Relaxed structures from a DFT study of an adlayer of NH on Ir(100)

They can include metastable forms and reference structures, such as a clean host or a free molecule. Learned potentials proposed many of the starting structures, and made any amorphous part.

A slab (HIr80N), relaxed in rev-vdW-DF2 with the first 48 atoms held:
82
Lattice="10.9144 0 0 0 10.9144 0 0 0 25" pbc="T T F"
Ir 0 0 6
Ir 2.729 0 6
Ir 5.457 0 6
Ir 8.186 0 6
Ir 0 2.729 6
Ir 2.729 2.729 6
Ir 5.457 2.729 6
Ir 8.186 2.729 6
Ir 0 5.457 6
Ir 2.729 5.457 6
Ir 5.457 5.457 6
Ir 8.186 5.457 6
Ir 0 8.186 6
Ir 2.729 8.186 6
Ir 5.457 8.186 6
Ir 8.186 8.186 6
Ir 1.364 1.364 7.929
Ir 4.093 1.364 7.929
Ir 6.822 1.364 7.929
Ir 9.55 1.364 7.929
Ir 1.364 4.093 7.929
Ir 4.093 4.093 7.929
Ir 6.822 4.093 7.929
Ir 9.55 4.093 7.929
Ir 1.364 6.822 7.929
Ir 4.093 6.822 7.929
Ir 6.822 6.822 7.929
Ir 9.55 6.822 7.929
Ir 1.364 9.55 7.929
Ir 4.093 9.55 7.929
Ir 6.822 9.55 7.929
Ir 9.55 9.55 7.929
Ir 0 0 9.859
Ir 2.729 0 9.859
Ir 5.457 0 9.859
Ir 8.186 0 9.859
Ir 0 2.729 9.859
Ir 2.729 2.729 9.859
Ir 5.457 2.729 9.859
Ir 8.186 2.729 9.859
Ir 0 5.457 9.859
Ir 2.729 5.457 9.859
Ir 5.457 5.457 9.859
Ir 8.186 5.457 9.859
Ir 0 8.186 9.859
Ir 2.729 8.186 9.859
Ir 5.457 8.186 9.859
Ir 8.186 8.186 9.859
Ir 1.364 1.355 11.811
Ir 4.088 1.369 11.833
Ir 6.822 1.365 11.821
Ir 9.555 1.37 11.833
Ir 1.365 4.093 11.763
Ir 4.102 4.093 11.811
Ir 6.822 4.093 11.82
Ir 9.541 4.093 11.811
Ir 1.364 6.83 11.811
Ir 4.088 6.816 11.833
Ir 6.822 6.821 11.821
Ir 9.555 6.816 11.833
Ir 1.364 9.55 11.82
Ir 4.093 9.55 11.821
Ir 6.822 9.55 11.814
Ir 9.55 9.55 11.821
Ir 5.462 2.729 13.64
Ir 8.181 2.729 13.64
Ir 5.462 5.457 13.64
Ir 8.181 5.457 13.64
Ir 0 8.191 13.64
Ir 2.729 8.191 13.64
Ir 5.46 8.189 13.642
Ir 8.183 8.189 13.642
Ir 0 10.91 13.64
Ir 2.729 10.91 13.64
Ir 5.46 10.911 13.642
Ir 8.183 10.911 13.642
Ir 0.006 2.735 13.676
Ir 2.723 2.735 13.676
Ir 0.007 5.451 13.676
Ir 2.723 5.451 13.676
N 1.363 4.094 14.707
H 1.362 4.094 15.734

A slab (HIr80N), relaxed in rev-vdW-DF2 with the first 48 atoms held:
82
Lattice="10.9144 0 0 0 10.9144 0 0 0 25" pbc="T T F"
Ir 0 0 6
Ir 2.729 0 6
Ir 5.457 0 6
Ir 8.186 0 6
Ir 0 2.729 6
Ir 2.729 2.729 6
Ir 5.457 2.729 6
Ir 8.186 2.729 6
Ir 0 5.457 6
Ir 2.729 5.457 6
Ir 5.457 5.457 6
Ir 8.186 5.457 6
Ir 0 8.186 6
Ir 2.729 8.186 6
Ir 5.457 8.186 6
Ir 8.186 8.186 6
Ir 1.364 1.364 7.929
Ir 4.093 1.364 7.929
Ir 6.822 1.364 7.929
Ir 9.55 1.364 7.929
Ir 1.364 4.093 7.929
Ir 4.093 4.093 7.929
Ir 6.822 4.093 7.929
Ir 9.55 4.093 7.929
Ir 1.364 6.822 7.929
Ir 4.093 6.822 7.929
Ir 6.822 6.822 7.929
Ir 9.55 6.822 7.929
Ir 1.364 9.55 7.929
Ir 4.093 9.55 7.929
Ir 6.822 9.55 7.929
Ir 9.55 9.55 7.929
Ir 0 0 9.859
Ir 2.729 0 9.859
Ir 5.457 0 9.859
Ir 8.186 0 9.859
Ir 0 2.729 9.859
Ir 2.729 2.729 9.859
Ir 5.457 2.729 9.859
Ir 8.186 2.729 9.859
Ir 0 5.457 9.859
Ir 2.729 5.457 9.859
Ir 5.457 5.457 9.859
Ir 8.186 5.457 9.859
Ir 0 8.186 9.859
Ir 2.729 8.186 9.859
Ir 5.457 8.186 9.859
Ir 8.186 8.186 9.859
Ir 1.372 1.369 11.804
Ir 4.093 1.367 11.813
Ir 6.814 1.369 11.804
Ir 9.55 1.364 11.809
Ir 1.356 4.105 11.833
Ir 4.093 4.093 11.819
Ir 6.83 4.105 11.833
Ir 9.55 4.088 11.833
Ir 1.355 6.809 11.834
Ir 4.093 6.821 11.819
Ir 6.83 6.809 11.834
Ir 9.55 6.827 11.833
Ir 1.372 9.546 11.804
Ir 4.093 9.548 11.813
Ir 6.814 9.546 11.804
Ir 9.55 9.551 11.809
Ir 0 0.001 13.632
Ir 2.725 0 13.631
Ir 5.46 0 13.631
Ir 8.185 0.001 13.632
Ir 0.01 2.692 13.636
Ir 2.732 2.722 13.639
Ir 5.454 2.722 13.639
Ir 8.176 2.692 13.636
Ir 2.736 5.457 13.642
Ir 5.449 5.457 13.642
Ir 0.01 8.224 13.636
Ir 2.732 8.193 13.639
Ir 5.454 8.193 13.639
Ir 8.175 8.224 13.636
Ir 0.08 5.458 13.771
Ir 8.106 5.458 13.771
N 9.55 5.47 15.023
H 9.55 5.495 16.05

A slab (H4Ir80N4), relaxed in rev-vdW-DF2 with the first 48 atoms held:
88
Lattice="10.9144 0 0 0 10.9144 0 0 0 25" pbc="T T F"
Ir 0 0 6
Ir 2.729 0 6
Ir 5.457 0 6
Ir 8.186 0 6
Ir 0 2.729 6
Ir 2.729 2.729 6
Ir 5.457 2.729 6
Ir 8.186 2.729 6
Ir 0 5.457 6
Ir 2.729 5.457 6
Ir 5.457 5.457 6
Ir 8.186 5.457 6
Ir 0 8.186 6
Ir 2.729 8.186 6
Ir 5.457 8.186 6
Ir 8.186 8.186 6
Ir 1.364 1.364 7.929
Ir 4.093 1.364 7.929
Ir 6.822 1.364 7.929
Ir 9.55 1.364 7.929
Ir 1.364 4.093 7.929
Ir 4.093 4.093 7.929
Ir 6.822 4.093 7.929
Ir 9.55 4.093 7.929
Ir 1.364 6.822 7.929
Ir 4.093 6.822 7.929
Ir 6.822 6.822 7.929
Ir 9.55 6.822 7.929
Ir 1.364 9.55 7.929
Ir 4.093 9.55 7.929
Ir 6.822 9.55 7.929
Ir 9.55 9.55 7.929
Ir 0 0 9.859
Ir 2.729 0 9.859
Ir 5.457 0 9.859
Ir 8.186 0 9.859
Ir 0 2.729 9.859
Ir 2.729 2.729 9.859
Ir 5.457 2.729 9.859
Ir 8.186 2.729 9.859
Ir 0 5.457 9.859
Ir 2.729 5.457 9.859
Ir 5.457 5.457 9.859
Ir 8.186 5.457 9.859
Ir 0 8.186 9.859
Ir 2.729 8.186 9.859
Ir 5.457 8.186 9.859
Ir 8.186 8.186 9.859
Ir 1.364 1.364 11.755
Ir 4.093 1.364 11.803
Ir 6.822 1.364 11.755
Ir 9.55 1.364 11.803
Ir 1.364 4.093 11.803
Ir 6.822 4.093 11.803
Ir 1.364 6.822 11.755
Ir 4.093 6.822 11.803
Ir 6.822 6.822 11.755
Ir 9.55 6.822 11.803
Ir 1.364 9.55 11.803
Ir 6.822 9.55 11.803
Ir 4.093 4.093 11.87
Ir 9.55 4.093 11.87
Ir 4.093 9.55 11.87
Ir 9.55 9.55 11.87
Ir 0.011 0.011 13.674
Ir 2.717 0.011 13.674
Ir 5.468 0.011 13.674
Ir 8.174 0.011 13.674
Ir 0.011 2.717 13.674
Ir 2.717 2.717 13.674
Ir 5.469 2.717 13.674
Ir 8.174 2.717 13.674
Ir 0.012 5.469 13.674
Ir 2.717 5.469 13.674
Ir 5.468 5.468 13.674
Ir 8.175 5.468 13.674
Ir 0.011 8.175 13.674
Ir 2.717 8.175 13.674
Ir 5.468 8.175 13.674
Ir 8.175 8.175 13.674
N 1.365 1.364 14.715
N 6.822 1.364 14.717
N 1.364 6.822 14.717
N 6.821 6.822 14.716
H 1.365 1.364 15.741
H 6.822 1.364 15.744
H 1.364 6.822 15.743
H 6.821 6.821 15.742

A slab (H4Ir80N4), relaxed in rev-vdW-DF2 with the first 48 atoms held:
88
Lattice="10.9144 0 0 0 10.9144 0 0 0 25" pbc="T T F"
Ir 0 0 6
Ir 2.729 0 6
Ir 5.457 0 6
Ir 8.186 0 6
Ir 0 2.729 6
Ir 2.729 2.729 6
Ir 5.457 2.729 6
Ir 8.186 2.729 6
Ir 0 5.457 6
Ir 2.729 5.457 6
Ir 5.457 5.457 6
Ir 8.186 5.457 6
Ir 0 8.186 6
Ir 2.729 8.186 6
Ir 5.457 8.186 6
Ir 8.186 8.186 6
Ir 1.364 1.364 7.929
Ir 4.093 1.364 7.929
Ir 6.822 1.364 7.929
Ir 9.55 1.364 7.929
Ir 1.364 4.093 7.929
Ir 4.093 4.093 7.929
Ir 6.822 4.093 7.929
Ir 9.55 4.093 7.929
Ir 1.364 6.822 7.929
Ir 4.093 6.822 7.929
Ir 6.822 6.822 7.929
Ir 9.55 6.822 7.929
Ir 1.364 9.55 7.929
Ir 4.093 9.55 7.929
Ir 6.822 9.55 7.929
Ir 9.55 9.55 7.929
Ir 0 0 9.859
Ir 2.729 0 9.859
Ir 5.457 0 9.859
Ir 8.186 0 9.859
Ir 0 2.729 9.859
Ir 2.729 2.729 9.859
Ir 5.457 2.729 9.859
Ir 8.186 2.729 9.859
Ir 0 5.457 9.859
Ir 2.729 5.457 9.859
Ir 5.457 5.457 9.859
Ir 8.186 5.457 9.859
Ir 0 8.186 9.859
Ir 2.729 8.186 9.859
Ir 5.457 8.186 9.859
Ir 8.186 8.186 9.859
Ir 1.365 1.365 11.763
Ir 4.111 1.364 11.833
Ir 6.822 1.364 11.799
Ir 9.532 1.364 11.833
Ir 1.364 4.093 11.799
Ir 4.075 4.093 11.833
Ir 6.822 4.093 11.763
Ir 9.568 4.093 11.833
Ir 1.364 6.822 11.763
Ir 4.111 6.822 11.833
Ir 6.822 6.822 11.799
Ir 9.532 6.822 11.833
Ir 1.364 9.551 11.799
Ir 4.075 9.55 11.833
Ir 6.822 9.55 11.763
Ir 9.568 9.55 11.833
Ir 0.011 0.012 13.675
Ir 2.718 0.011 13.674
Ir 0.011 2.718 13.674
Ir 2.718 2.718 13.675
Ir 5.468 2.74 13.674
Ir 8.175 2.74 13.674
Ir 5.468 5.447 13.674
Ir 8.175 5.446 13.674
Ir 0.011 5.468 13.674
Ir 2.718 5.469 13.674
Ir 0.011 8.175 13.674
Ir 2.718 8.175 13.674
Ir 5.468 8.197 13.675
Ir 8.175 8.197 13.674
Ir 5.468 10.903 13.674
Ir 8.176 10.904 13.674
N 1.364 1.365 14.716
N 6.823 4.093 14.714
N 1.366 6.822 14.713
N 6.822 9.55 14.716
H 1.364 1.365 15.743
H 6.823 4.093 15.741
H 1.367 6.823 15.74
H 6.822 9.55 15.742

A slab (H4Ir80N4), relaxed in rev-vdW-DF2 with the first 48 atoms held:
88
Lattice="10.9144 0 0 0 10.9144 0 0 0 25" pbc="T T F"
Ir 0 0 6
Ir 2.729 0 6
Ir 5.457 0 6
Ir 8.186 0 6
Ir 0 2.729 6
Ir 2.729 2.729 6
Ir 5.457 2.729 6
Ir 8.186 2.729 6
Ir 0 5.457 6
Ir 2.729 5.457 6
Ir 5.457 5.457 6
Ir 8.186 5.457 6
Ir 0 8.186 6
Ir 2.729 8.186 6
Ir 5.457 8.186 6
Ir 8.186 8.186 6
Ir 1.364 1.364 7.929
Ir 4.093 1.364 7.929
Ir 6.822 1.364 7.929
Ir 9.55 1.364 7.929
Ir 1.364 4.093 7.929
Ir 4.093 4.093 7.929
Ir 6.822 4.093 7.929
Ir 9.55 4.093 7.929
Ir 1.364 6.822 7.929
Ir 4.093 6.822 7.929
Ir 6.822 6.822 7.929
Ir 9.55 6.822 7.929
Ir 1.364 9.55 7.929
Ir 4.093 9.55 7.929
Ir 6.822 9.55 7.929
Ir 9.55 9.55 7.929
Ir 0 0 9.859
Ir 2.729 0 9.859
Ir 5.457 0 9.859
Ir 8.186 0 9.859
Ir 0 2.729 9.859
Ir 2.729 2.729 9.859
Ir 5.457 2.729 9.859
Ir 8.186 2.729 9.859
Ir 0 5.457 9.859
Ir 2.729 5.457 9.859
Ir 5.457 5.457 9.859
Ir 8.186 5.457 9.859
Ir 0 8.186 9.859
Ir 2.729 8.186 9.859
Ir 5.457 8.186 9.859
Ir 8.186 8.186 9.859
Ir 1.364 1.364 11.756
Ir 4.112 1.379 11.827
Ir 6.822 1.356 11.827
Ir 9.531 1.379 11.827
Ir 1.364 4.09 11.801
Ir 6.822 4.089 11.818
Ir 1.364 6.819 11.752
Ir 4.088 6.818 11.79
Ir 6.822 6.822 11.751
Ir 9.555 6.818 11.79
Ir 4.081 9.547 11.841
Ir 9.562 9.547 11.841
Ir 1.364 9.552 11.798
Ir 6.822 9.554 11.801
Ir 4.095 4.087 11.867
Ir 9.548 4.087 11.867
Ir 5.448 10.878 13.634
Ir 8.195 10.878 13.634
Ir 0.012 0.006 13.672
Ir 2.717 0.006 13.672
Ir 0.015 2.716 13.677
Ir 2.714 2.716 13.677
Ir 0.01 5.471 13.667
Ir 2.718 5.471 13.667
Ir 5.462 5.49 13.659
Ir 8.181 5.49 13.659
Ir 0.01 8.175 13.666
Ir 2.719 8.175 13.667
Ir 5.463 8.177 13.672
Ir 8.18 8.177 13.672
Ir 5.383 2.712 13.771
Ir 8.26 2.712 13.771
N 1.364 1.354 14.714
N 1.364 6.828 14.71
N 6.822 6.853 14.711
N 6.822 2.554 15.027
H 1.364 1.352 15.74
H 1.364 6.829 15.736
H 6.822 6.856 15.737
H 6.822 2.25 16.007

A slab (H4Ir80N4), relaxed in rev-vdW-DF2 with the first 48 atoms held:
88
Lattice="10.9144 0 0 0 10.9144 0 0 0 25" pbc="T T F"
Ir 0 0 6
Ir 2.729 0 6
Ir 5.457 0 6
Ir 8.186 0 6
Ir 0 2.729 6
Ir 2.729 2.729 6
Ir 5.457 2.729 6
Ir 8.186 2.729 6
Ir 0 5.457 6
Ir 2.729 5.457 6
Ir 5.457 5.457 6
Ir 8.186 5.457 6
Ir 0 8.186 6
Ir 2.729 8.186 6
Ir 5.457 8.186 6
Ir 8.186 8.186 6
Ir 1.364 1.364 7.929
Ir 4.093 1.364 7.929
Ir 6.822 1.364 7.929
Ir 9.55 1.364 7.929
Ir 1.364 4.093 7.929
Ir 4.093 4.093 7.929
Ir 6.822 4.093 7.929
Ir 9.55 4.093 7.929
Ir 1.364 6.822 7.929
Ir 4.093 6.822 7.929
Ir 6.822 6.822 7.929
Ir 9.55 6.822 7.929
Ir 1.364 9.55 7.929
Ir 4.093 9.55 7.929
Ir 6.822 9.55 7.929
Ir 9.55 9.55 7.929
Ir 0 0 9.859
Ir 2.729 0 9.859
Ir 5.457 0 9.859
Ir 8.186 0 9.859
Ir 0 2.729 9.859
Ir 2.729 2.729 9.859
Ir 5.457 2.729 9.859
Ir 8.186 2.729 9.859
Ir 0 5.457 9.859
Ir 2.729 5.457 9.859
Ir 5.457 5.457 9.859
Ir 8.186 5.457 9.859
Ir 0 8.186 9.859
Ir 2.729 8.186 9.859
Ir 5.457 8.186 9.859
Ir 8.186 8.186 9.859
Ir 1.368 1.365 11.752
Ir 4.093 1.364 11.793
Ir 6.818 1.365 11.752
Ir 9.55 1.361 11.793
Ir 1.362 4.116 11.835
Ir 4.093 4.077 11.832
Ir 6.824 4.116 11.835
Ir 1.345 6.809 11.817
Ir 4.093 6.821 11.761
Ir 6.84 6.809 11.817
Ir 9.55 6.829 11.831
Ir 1.38 9.532 11.806
Ir 6.806 9.531 11.806
Ir 4.093 9.566 11.826
Ir 9.55 9.56 11.834
Ir 9.55 4.084 11.854
Ir 0.009 8.214 13.633
Ir 8.177 8.214 13.633
Ir 2.718 0.005 13.666
Ir 5.468 0.005 13.666
Ir 0.013 2.685 13.662
Ir 2.721 2.712 13.668
Ir 5.465 2.712 13.668
Ir 8.172 2.685 13.662
Ir 2.741 5.471 13.679
Ir 5.445 5.471 13.679
Ir 2.739 8.179 13.673
Ir 5.447 8.179 13.673
Ir 0.008 10.913 13.673
Ir 8.178 10.912 13.673
Ir 0.081 5.47 13.769
Ir 8.105 5.469 13.768
N 1.37 1.345 14.709
N 6.816 1.345 14.709
N 4.093 6.825 14.713
N 9.55 5.449 15.021
H 1.371 1.345 15.735
H 6.814 1.345 15.735
H 4.092 6.825 15.74
H 9.548 5.484 16.047

A slab (H6Ir80N6), relaxed in rev-vdW-DF2 with the first 48 atoms held:
92
Lattice="10.9144 0 0 0 10.9144 0 0 0 25" pbc="T T F"
Ir 0 0 6
Ir 2.729 0 6
Ir 5.457 0 6
Ir 8.186 0 6
Ir 0 2.729 6
Ir 2.729 2.729 6
Ir 5.457 2.729 6
Ir 8.186 2.729 6
Ir 0 5.457 6
Ir 2.729 5.457 6
Ir 5.457 5.457 6
Ir 8.186 5.457 6
Ir 0 8.186 6
Ir 2.729 8.186 6
Ir 5.457 8.186 6
Ir 8.186 8.186 6
Ir 1.364 1.364 7.929
Ir 4.093 1.364 7.929
Ir 6.822 1.364 7.929
Ir 9.55 1.364 7.929
Ir 1.364 4.093 7.929
Ir 4.093 4.093 7.929
Ir 6.822 4.093 7.929
Ir 9.55 4.093 7.929
Ir 1.364 6.822 7.929
Ir 4.093 6.822 7.929
Ir 6.822 6.822 7.929
Ir 9.55 6.822 7.929
Ir 1.364 9.55 7.929
Ir 4.093 9.55 7.929
Ir 6.822 9.55 7.929
Ir 9.55 9.55 7.929
Ir 0 0 9.859
Ir 2.729 0 9.859
Ir 5.457 0 9.859
Ir 8.186 0 9.859
Ir 0 2.729 9.859
Ir 2.729 2.729 9.859
Ir 5.457 2.729 9.859
Ir 8.186 2.729 9.859
Ir 0 5.457 9.859
Ir 2.729 5.457 9.859
Ir 5.457 5.457 9.859
Ir 8.186 5.457 9.859
Ir 0 8.186 9.859
Ir 2.729 8.186 9.859
Ir 5.457 8.186 9.859
Ir 8.186 8.186 9.859
Ir 1.364 1.351 11.775
Ir 4.093 1.386 11.771
Ir 6.822 1.351 11.775
Ir 9.55 1.386 11.771
Ir 1.364 4.075 11.778
Ir 4.093 4.12 11.765
Ir 6.822 4.075 11.778
Ir 9.55 4.12 11.765
Ir 1.364 6.83 11.808
Ir 6.822 6.83 11.808
Ir 4.093 9.512 11.849
Ir 9.55 9.512 11.849
Ir 1.364 9.56 11.844
Ir 6.822 9.56 11.844
Ir 4.093 6.833 11.861
Ir 9.55 6.833 11.861
Ir 2.738 0.052 13.665
Ir 5.447 0.052 13.665
Ir 8.196 0.052 13.665
Ir 10.905 0.052 13.665
Ir -0.001 2.743 13.686
Ir 2.73 2.743 13.686
Ir 5.456 2.743 13.686
Ir 8.187 2.743 13.686
Ir 0.005 5.429 13.658
Ir 2.724 5.43 13.658
Ir 5.462 5.43 13.658
Ir 8.181 5.43 13.658
Ir 2.788 8.189 13.778
Ir 5.398 8.189 13.778
Ir 8.246 8.189 13.778
Ir 10.855 8.189 13.778
N 4.093 1.327 14.741
N 9.55 1.327 14.741
N 1.365 4.133 14.741
N 6.822 4.133 14.741
N 1.364 8.341 15.051
N 6.822 8.341 15.051
H 4.093 1.303 15.767
H 9.55 1.303 15.767
H 1.365 4.149 15.767
H 6.822 4.149 15.767
H 1.364 8.63 16.034
H 6.822 8.63 16.034

A slab (H6Ir80N6), relaxed in rev-vdW-DF2 with the first 48 atoms held:
92
Lattice="10.9144 0 0 0 10.9144 0 0 0 25" pbc="T T F"
Ir 0 0 6
Ir 2.729 0 6
Ir 5.457 0 6
Ir 8.186 0 6
Ir 0 2.729 6
Ir 2.729 2.729 6
Ir 5.457 2.729 6
Ir 8.186 2.729 6
Ir 0 5.457 6
Ir 2.729 5.457 6
Ir 5.457 5.457 6
Ir 8.186 5.457 6
Ir 0 8.186 6
Ir 2.729 8.186 6
Ir 5.457 8.186 6
Ir 8.186 8.186 6
Ir 1.364 1.364 7.929
Ir 4.093 1.364 7.929
Ir 6.822 1.364 7.929
Ir 9.55 1.364 7.929
Ir 1.364 4.093 7.929
Ir 4.093 4.093 7.929
Ir 6.822 4.093 7.929
Ir 9.55 4.093 7.929
Ir 1.364 6.822 7.929
Ir 4.093 6.822 7.929
Ir 6.822 6.822 7.929
Ir 9.55 6.822 7.929
Ir 1.364 9.55 7.929
Ir 4.093 9.55 7.929
Ir 6.822 9.55 7.929
Ir 9.55 9.55 7.929
Ir 0 0 9.859
Ir 2.729 0 9.859
Ir 5.457 0 9.859
Ir 8.186 0 9.859
Ir 0 2.729 9.859
Ir 2.729 2.729 9.859
Ir 5.457 2.729 9.859
Ir 8.186 2.729 9.859
Ir 0 5.457 9.859
Ir 2.729 5.457 9.859
Ir 5.457 5.457 9.859
Ir 8.186 5.457 9.859
Ir 0 8.186 9.859
Ir 2.729 8.186 9.859
Ir 5.457 8.186 9.859
Ir 8.186 8.186 9.859
Ir 1.364 1.364 11.822
Ir 4.093 1.364 11.77
Ir 6.821 1.364 11.822
Ir 9.55 1.364 11.77
Ir 1.364 4.114 11.789
Ir 4.093 4.073 11.79
Ir 6.822 4.114 11.789
Ir 9.55 4.072 11.791
Ir 4.093 6.822 11.806
Ir 9.55 6.821 11.806
Ir 1.364 9.529 11.789
Ir 6.822 9.529 11.789
Ir 4.093 9.571 11.791
Ir 9.55 9.57 11.79
Ir 1.365 6.822 11.874
Ir 6.822 6.822 11.874
Ir 2.729 0.003 13.701
Ir 5.456 0.002 13.701
Ir 8.187 0.002 13.701
Ir 10.913 0.001 13.701
Ir 2.729 2.726 13.701
Ir 5.456 2.726 13.701
Ir 8.186 2.726 13.701
Ir 10.913 2.726 13.702
Ir 2.742 5.446 13.683
Ir 5.444 5.447 13.683
Ir 8.199 5.445 13.684
Ir 10.901 5.446 13.683
Ir 2.742 8.197 13.683
Ir 5.445 8.197 13.683
Ir 8.199 8.197 13.683
Ir 10.902 8.196 13.683
N 1.364 1.365 14.773
N 6.821 1.366 14.773
N 4.092 4.152 14.752
N 9.55 4.152 14.754
N 4.093 9.492 14.753
N 9.551 9.492 14.752
H 1.364 1.366 15.8
H 6.821 1.366 15.8
H 4.091 4.175 15.778
H 9.549 4.176 15.78
H 4.094 9.468 15.779
H 9.552 9.469 15.778

A slab (H6Ir80N6), relaxed in rev-vdW-DF2 with the first 48 atoms held:
92
Lattice="10.9144 0 0 0 10.9144 0 0 0 25" pbc="T T F"
Ir 0 0 6
Ir 2.729 0 6
Ir 5.457 0 6
Ir 8.186 0 6
Ir 0 2.729 6
Ir 2.729 2.729 6
Ir 5.457 2.729 6
Ir 8.186 2.729 6
Ir 0 5.457 6
Ir 2.729 5.457 6
Ir 5.457 5.457 6
Ir 8.186 5.457 6
Ir 0 8.186 6
Ir 2.729 8.186 6
Ir 5.457 8.186 6
Ir 8.186 8.186 6
Ir 1.364 1.364 7.929
Ir 4.093 1.364 7.929
Ir 6.822 1.364 7.929
Ir 9.55 1.364 7.929
Ir 1.364 4.093 7.929
Ir 4.093 4.093 7.929
Ir 6.822 4.093 7.929
Ir 9.55 4.093 7.929
Ir 1.364 6.822 7.929
Ir 4.093 6.822 7.929
Ir 6.822 6.822 7.929
Ir 9.55 6.822 7.929
Ir 1.364 9.55 7.929
Ir 4.093 9.55 7.929
Ir 6.822 9.55 7.929
Ir 9.55 9.55 7.929
Ir 0 0 9.859
Ir 2.729 0 9.859
Ir 5.457 0 9.859
Ir 8.186 0 9.859
Ir 0 2.729 9.859
Ir 2.729 2.729 9.859
Ir 5.457 2.729 9.859
Ir 8.186 2.729 9.859
Ir 0 5.457 9.859
Ir 2.729 5.457 9.859
Ir 5.457 5.457 9.859
Ir 8.186 5.457 9.859
Ir 0 8.186 9.859
Ir 2.729 8.186 9.859
Ir 5.457 8.186 9.859
Ir 8.186 8.186 9.859
Ir 1.364 1.348 11.786
Ir 4.118 1.395 11.816
Ir 9.525 1.395 11.816
Ir 1.364 4.089 11.802
Ir 6.822 4.088 11.814
Ir 1.364 6.842 11.785
Ir 4.09 6.797 11.776
Ir 6.822 6.839 11.782
Ir 9.553 6.797 11.776
Ir 4.078 9.54 11.796
Ir 9.565 9.54 11.796
Ir 1.364 9.556 11.765
Ir 6.822 9.56 11.783
Ir 6.822 1.351 11.854
Ir 4.093 4.087 11.866
Ir 9.55 4.087 11.866
Ir 0.016 2.717 13.683
Ir 2.713 2.717 13.683
Ir 0.012 5.471 13.675
Ir 2.716 5.471 13.675
Ir 5.462 5.485 13.665
Ir 8.181 5.485 13.665
Ir 0.003 8.187 13.692
Ir 2.726 8.187 13.692
Ir 5.455 8.173 13.694
Ir 8.188 8.173 13.694
Ir 0.01 10.909 13.694
Ir 2.719 10.909 13.694
Ir 5.438 10.864 13.669
Ir 8.205 10.864 13.669
Ir 5.383 2.725 13.775
Ir 8.26 2.725 13.775
N 1.364 1.42 14.75
N 1.364 6.768 14.744
N 6.822 6.775 14.747
N 4.112 9.565 14.756
N 9.531 9.565 14.756
N 6.822 2.559 15.031
H 1.364 1.442 15.776
H 1.364 6.746 15.77
H 6.822 6.757 15.773
H 4.124 9.578 15.783
H 9.519 9.578 15.783
H 6.821 2.274 16.016

A slab (H6Ir80N6), relaxed in rev-vdW-DF2 with the first 48 atoms held:
92
Lattice="10.9144 0 0 0 10.9144 0 0 0 25" pbc="T T F"
Ir 0 0 6
Ir 2.729 0 6
Ir 5.457 0 6
Ir 8.186 0 6
Ir 0 2.729 6
Ir 2.729 2.729 6
Ir 5.457 2.729 6
Ir 8.186 2.729 6
Ir 0 5.457 6
Ir 2.729 5.457 6
Ir 5.457 5.457 6
Ir 8.186 5.457 6
Ir 0 8.186 6
Ir 2.729 8.186 6
Ir 5.457 8.186 6
Ir 8.186 8.186 6
Ir 1.364 1.364 7.929
Ir 4.093 1.364 7.929
Ir 6.822 1.364 7.929
Ir 9.55 1.364 7.929
Ir 1.364 4.093 7.929
Ir 4.093 4.093 7.929
Ir 6.822 4.093 7.929
Ir 9.55 4.093 7.929
Ir 1.364 6.822 7.929
Ir 4.093 6.822 7.929
Ir 6.822 6.822 7.929
Ir 9.55 6.822 7.929
Ir 1.364 9.55 7.929
Ir 4.093 9.55 7.929
Ir 6.822 9.55 7.929
Ir 9.55 9.55 7.929
Ir 0 0 9.859
Ir 2.729 0 9.859
Ir 5.457 0 9.859
Ir 8.186 0 9.859
Ir 0 2.729 9.859
Ir 2.729 2.729 9.859
Ir 5.457 2.729 9.859
Ir 8.186 2.729 9.859
Ir 0 5.457 9.859
Ir 2.729 5.457 9.859
Ir 5.457 5.457 9.859
Ir 8.186 5.457 9.859
Ir 0 8.186 9.859
Ir 2.729 8.186 9.859
Ir 5.457 8.186 9.859
Ir 8.186 8.186 9.859
Ir 9.55 1.349 11.791
Ir 1.364 1.365 11.793
Ir 4.093 1.379 11.791
Ir 6.821 1.364 11.793
Ir 1.38 4.093 11.791
Ir 6.806 4.093 11.791
Ir 9.551 4.093 11.816
Ir 1.365 6.822 11.793
Ir 4.093 6.806 11.791
Ir 6.822 6.821 11.793
Ir 9.55 6.837 11.791
Ir 4.094 9.549 11.816
Ir 6.837 9.55 11.791
Ir 1.349 9.55 11.791
Ir 4.093 4.093 11.887
Ir 9.551 9.55 11.887
Ir 0.017 0.016 13.688
Ir 8.17 0.016 13.688
Ir 2.712 2.712 13.688
Ir 5.474 2.712 13.688
Ir 8.19 2.733 13.697
Ir 10.91 2.734 13.697
Ir 2.713 5.473 13.688
Ir 5.474 5.472 13.688
Ir 8.191 5.452 13.698
Ir 10.911 5.453 13.697
Ir 0.017 8.17 13.688
Ir 2.735 8.191 13.697
Ir 5.454 8.189 13.697
Ir 8.171 8.169 13.688
Ir 2.733 10.91 13.697
Ir 5.452 10.909 13.697
N 1.365 1.363 14.753
N 6.822 1.363 14.753
N 9.547 4.095 14.777
N 1.364 6.819 14.753
N 6.821 6.822 14.753
N 4.091 9.55 14.776
H 1.366 1.363 15.779
H 6.823 1.363 15.779
H 9.546 4.094 15.804
H 1.364 6.819 15.779
H 6.821 6.822 15.779
H 4.09 9.55 15.804
